Computed values

Within ωB97M-V without VV10//ωB97X-D3(BJ), gaseous Nb(O)H(OiPr)2 (name: hydridodiisopropoxooxoniobium) (remark: not checked against measurements) is found to have a mean electronic polarisability at zero frequency of 19.0 Å3.
gaseous SeH(NEt2) (name: (diethylamido)hydridoselenium) was studied in ωB97M-V without VV10//ωB97X-D3(BJ) (remark: not checked against measurements), where its mean electronic polarisability at zero frequency equals 13.3 Å3.
gaseous Mn(iPr-amd)2 (name: bis(N,N'-diisopropylacetamidinato)manganese) was studied in ωB97M-V without VV10//ωB97X-D3(BJ) (remark: not checked against measurements), where its mean electronic polarisability at zero frequency equals 38.5 Å3.
Within ωB97M-V without VV10//ωB97X-D3(BJ), gaseous Se(NH2)(NEt2) (name: amido(diethylamido)selenium) (remark: not checked against measurements) is found to have a mean electronic polarisability at zero frequency of 14.4 Å3.
Within ωB97M-V without VV10//ωB97X-D3(BJ), gaseous Ge(OH)(iPr-amd) (name: (N,N'-diisopropylacetamidinato)(hydroxo)germanium) (remark: not checked against measurements) is found to have a mean electronic polarisability at zero frequency of 22.6 Å3.
Within ωB97M-V without VV10//ωB97X-D3(BJ), gaseous NiCl2(tmeda) (name: dichloro(tetramethylethylenediamine)nickel) (remark: not checked against measurements) is found to have a mean electronic polarisability at zero frequency of 21.3 Å3.
gaseous SeMePh (name: methyl(phenyl)selenium) was studied in ωB97M-V without VV10//ωB97X-D3(BJ) (remark: not checked against measurements), where its mean electronic polarisability at zero frequency equals 16.9 Å3.